| compound | space group | system | method | remark | work function [eV] |
|---|---|---|---|---|---|
| HfTiN2 | R-3m | (11-20) surface, 9.3 Å film | optB88-vdW | - | 3.3 |
| PdPt4Fe | - | slab model of the (101) surface, ~11 Å thick, outermost Pt replaced by Au | HSE12s | doubtful | 5.0 |